{"compound": "C₃H₇N₉O", "space_group": "P2₁/c, monoclinic", "method": "r2SCAN+rVV10", "calculated band gap [eV]": 3.27}
{"compound": "(NO)(SO₃Cl)", "space_group": "P2₁/c, monoclinic", "method": "r2SCAN+rVV10", "field gradient Vzz (N) [×10²¹ V/m²]": -12.5, "field gradient's asymmetry (N)": 0.07, "quadrupole coupling size (N) [MHz]": 6.20, "highest NQR line (N) [MHz]": 4.75, "field gradient Vzz (S) [×10²¹ V/m²]": 6.78, "field gradient's asymmetry (S)": 0.24}